Task: estimate the HSE06//r2SCAN+rVV10 result for the reaction Br(g) → Br(surface) on Si(111)(2×2) + 10.4 Br/nm², adsorbed on the bare adatom–rest-atom surface (surface area of 1.53 nm² per cell) (remark: r2SCAN+rVV10 missed its lab check on metals; a rebuilt layer, which a real surface needn't reach).
Answer: cumulative average reaction energy up to this coverage, starting from zero -2.97 eV

Q: What does RPBE//r2SCAN+rVV10 give for the reaction HCl(g) → Cl(surface) + 1/2 H2(g) on bare Au(100) following chlorine adsorption, 8.9 × 10¹⁴ cm⁻² Cl added (surface area of 1.34 nm² per cell) (remark: r2SCAN+rVV10 missed its lab check; a rebuilt layer, which a real surface needn't reach)?
A: The cumulative average reaction energy up to this coverage, starting from zero is 0.39 eV.

Task: estimate the r2SCAN+rVV10 result for the reaction H2O(g) → O(surface) + H2(g) on O adsorbed at 21.7 per nm² on Cl-terminated Ge(111) (one Cl on each top Ge) (surface area of 1.25 nm² per cell) (remark: this method missed its lab check on metals; a rebuilt layer, which a real surface needn't reach).
Answer: cumulative average reaction energy up to this coverage, starting from zero -0.06 eV

Q: What does RPBE//r2SCAN+rVV10 give for the reaction HF(g) → HF(surface, split or whole) on GaN(0001), with three F for every four top Ga atoms, after adsorbing 1.0 HF per nm² (1.05 nm² cell) (remark: not checked against measurements; the polar slab has an unscreened field)?
A: The cumulative average reaction energy up to this coverage, starting from zero is -0.45 eV.

Q: What does rev-vdW-DF2//r2SCAN+rVV10 give for the reaction HBr(g) → Br(surface) + 1/2 H2(g) on initially clean InP(110) after adsorption of 16.3 Br atoms per nm² (surface area of 1.47 nm² per cell) (remark: r2SCAN+rVV10 missed its lab check on metals; a lower structure may exist; a rebuilt layer, which a real surface needn't reach)?
A: The cumulative average reaction energy up to this coverage, starting from zero is -0.72 eV.

Q: What does RPBE//r2SCAN+rVV10 give for the reaction F(g) → F(surface) on initially bare 4H-SiC(11-20), after adsorbing 22.4 F per nm² (1.07 nm² cell) (remark: r2SCAN+rVV10 missed its lab check on metals; a rebuilt layer, which a real surface needn't reach)?
A: The cumulative average reaction energy up to this coverage, starting from zero is -4.67 eV.

Q: What does r2SCAN+rVV10 give for the reaction 1/2 F2(g) → F(surface) on bare Ru(101̄0) following fluorine adsorption, 26.2 × 10¹⁴ cm⁻² F added (surface area of 0.92 nm² per cell) (remark: this method missed its lab check; a rebuilt layer, which a real surface needn't reach; its electronic state is in doubt; r2SCAN+rVV10's magnetism here may be an artefact)?
A: The cumulative average reaction energy up to this coverage, starting from zero is -2.70 eV and the mean ΔE_rxn from 17.4 nm⁻² up to this coverage is -2.09 eV.